compound & space group & system & functional & remark & m$_e$* [m₀] \\
\hline
BeCdHgS$_3$ & P3m1 & - & PBEsol & - & 0.13 \\
HgZn$_2$S$_2$Se & P3m1 & - & HSE06 & - & 0.14 \\
ZnCd$_4$S$_5$ & I-4 & - & LDA & - & 0.11 \\
Cs$_3$NaTe$_4$ & Immm & - & r2SCAN & - & 0.29 \\
CaTlBr3 & P21/m & sheet, 2 layers & HSE06 & doubtful & 0.84 \\
SrCuInSe$_3$ & P2$_1$/m & - & rMS-RPBEl & - & 0.16 \\
Sn2PtSe2S4 & Cm & - & rev-vdW-DF2 & - & 0.37 \\
RaGaAs & P3m1 & - & HSE06 & - & 0.33 \\
silver tetracyanoborate (AgBC$_4$N$_4$) & P-43m & - & PBEsol & - & 2.76 \\
TeSe2 & C2/m & sheet, 1 layer & rVV10 & - & 0.31 \\
ZrSHCl & R3m & sheet, 2 layers & r2SCAN+D3(BJ) & - & 3.76 \\
Ca4O3F2 & C2/m & - & HSE03 & - & 0.53 \\
Ti$_2$GeO$_6$ & P4$_2$/mnm & - & TASK & - & 1.33 \\
Li$_3$Hg$_2$In$_3$Se$_3$S$_5$ & P1 & - & vdW-DF2 & - & 0.17 \\
PbCl2F & I4/mmm & - & HSE06 & - & 0.29 \\
Sn8Se5S3 & P1 & - & r2SCAN+rVV10 & - & 0.21 \\
HgSe & Pnma & sheet, 2 layers & rev-vdW-DF2 & - & 0.20 \\
digallium pentatelluride (Ga$_2$Te$_5$) & Cmc2$_1$ & - & HISS & doubtful & 0.31 \\
K3Ag5F8 & Amm2 & - & r2SCAN & - & 0.47 \\
Hf$_2$FePdSb$_2$ & I-42d & - & r2SCAN & - & 0.91 \\
indium(III) phosphate (InPO$_4$) & I-4 & - & HSE12s & - & 0.59 \\
InAl$_2$GaP$_3$As & Pm & - & MS2 & - & 0.33 \\
PbAt$_2$ & P6$_3$mc & 2D slab, 2 layers & mBEEF & - & 0.21 \\
Mg$_2$Ge$_2$PAs$_3$ & C2 & - & GLLB-SC & - & 0.14 \\